Formula	Case	Theory	Shortest bond length between an F atom of the adsorbate and an Ir atom of the surface [Å]
atomic F adsorbed on bare Ir(111)	coverage 0.98 per nm²	RPBE	1.98